Calculated properties

r²SCAN gives the (001) face of NaO3 (sodium ozonide) [Imm2] (remark: may be polar) an E_surf of 0.43 J m-2.